- monoclinic InGaTe3Se2 in Cm, temperature: 300: Boltzmann equation in r2SCAN+rVV10 average lattice thermal conductivity at 300 K from the Boltzmann transport equation with r2SCAN 1.99 W/(m K), 300 K lattice thermal conductivity (LTC) in the lowest-κ direction from r2SCAN Boltzmann transport calculations 0.67 W/(m K), ratio of κ_L in the most conductive direction to that in the least conductive at 300 K (Boltzmann transport, r²SCAN) 6.12, mean phonon Γ/ω at 300 K (r2SCAN BTE) 1.93 %, coherence fraction κ_C/(κ_P + κ_C) at 300 K from r2SCAN BTE calculations 3.81 %
- rhombohedral Bi2PTeI in R3m, (0001) face: r2SCAN+rVV10 surface formation energy 0.1 J/m^2
- trigonal TiNbS3 in P3m1: r2SCAN (remark: the magnetic order is undecided) largest site-resolved magnetic moment 0.64 μ_B, volume magnetization μ_0M 0.00 T, magnitude of the spin polarisation P at the Fermi energy 0.00 %, magnetic energy difference ΔE = E_other − E_FM (lowest-energy other order) 0.0 meV per magnetic atom
- rhombohedral KNaCl2 in R-3m, (11-23) face: r2SCAN+rVV10 surface formation energy 0.4 J/m^2
- orthorhombic Y3Ge7 in Cmmm: r2SCAN average interband ε_2 from 800 to 2500 nm 51.4, mean absorption cross section per unit volume of a small sphere in water at wavelengths from 700 to 1350 nm 3.4 μm² per μm³, mean absorption cross section per unit volume of a small sphere in water at wavelengths from 400 to 700 nm 11.6 μm² per μm³
- hexagonal LaGa2 in P6/mmm: r2SCAN ρ_ph(300 K) along the most conductive axis 44.20 μΩ-cm, ratio of the largest to the smallest principal resistivity 2.09, ρ_ph(77 K) from Ziman's formula with r2SCAN 11.32 μΩ-cm, phonon-limited temperature coefficient of resistivity α (r2SCAN, 300 K) 0.344 % per K, Drude relaxation time at 300 K (r2SCAN) 6.2 fs, ħω_p (r²SCAN) 3.84 eV
- rhombohedral WAs2Te2 in R3m: r2SCAN+D4 atomic volume 26 Å³ per atom
- V2P2O7 in P21/c: r2SCAN+U G-modulus 69 GPa, Young's modulus (Y) 176 GPa
- cubic YTc2 in Fd-3m, spin polarization neglected: r2SCAN formation energy -0.1 eV/atom
- tetragonal SrSm2Se4 in I-42d, (112) face: r2SCAN surface formation energy 0.7 J/m^2
- tetragonal InS in I4/mcm: TASK computed TASK lowest direct band gap minus fundamental band gap 0.00 eV
- Cs3SrSiS4Br in P21/c: HSE06 computed band gap E_g 4.0 eV
- monoclinic Al6As4O15 in C2/c: HSE06 computed minimum direct energy gap 5.29 eV
- triclinic GeNbCl5F3 in P-1: G0W0@r2SCAN, before the exciton computed E_g (G0W0, no excitonic correction) 4.37 eV
- Ag2PtO3 in Cm, temperature: 300: derived from AMSET without the carriers' screening of phonons (r2SCAN's bands fitted to HSE06's, with spin-orbit coupling), and from the phonons' Boltzmann equation (r2SCAN) n-type zT_max at 900 K with κ_lat extrapolated from 300 K 1.16
- MgS in F-43m: r2SCAN, quasi-harmonic to first order mean linear thermal expansion coefficient at 300 K from r2SCAN 5.5 ppm/K, average linear thermal expansion coefficient from 300 to 1000 K calculated with r2SCAN 6.7 ppm/K, r2SCAN Grüneisen parameter γ at 300 K 0.61, (∂P/∂T)_V at 300 K (r2SCAN) 0.98 MPa/K; vs experiment: MgS (cubic, Fm-3m): linear thermal expansion coefficient 14.6 10⁻⁶/K
- orthorhombic GdAsO in Imm2: r2SCAN G-modulus 39 GPa, Young's modulus (Y) 102 GPa
- Ir4ZnGa2Ge3 in P21212, (102) surface: r2SCAN electron work function 4.5 eV
- tetragonal KSbO(OH)4 in P4/m: HSE06 computed band gap E_g 4.0 eV
- monoclinic In8GaPb2 in C2/m: r2SCAN compression modulus 40 GPa
- rhombohedral Sr7Y2O10 in R-3m: r2SCAN+rVV10 computed band gap E_g 3.8 eV
- orthorhombic TlNbS3 in Pnma, temperature: 600, bands: hse06, doping: 19: Boltzmann transport at a constant relaxation time (r2SCAN's bands fitted to HSE06's, with spin-orbit coupling) thermoelectric power from the band structure alone for 10¹⁹ electrons/cm³ at 600 K -452 μV/K, conductivity effective mass m*_c for 10¹⁹ cm⁻³ n-type doping at 600 K 1.05 m₀, N_v*K* (n-type, 10¹⁹ cm⁻³, 600 K) 2.0, n-type PF_max (600 K, τ = 10 fs) 22.0 μW/(cm K²), doping-optimised n-type power factor along the most favourable axis at 600 K for a 10 fs scattering time 61.2 μW/(cm K²), ratio of the maximum n-type power factor along the best axis to the worst-axis power factor at the same carrier concentration and 600 K 45.9
- Zn(NO3)2 in R-3: the Bethe-Salpeter equation for an X-ray absorption spectrum (on r2SCAN's bands) σ_abs at the first N K-edge XAS peak (BSE) 7.24 Mb
- rhombohedral Ca9Pd in R-3: r2SCAN G-modulus 10 GPa, Young's modulus (Y) 26 GPa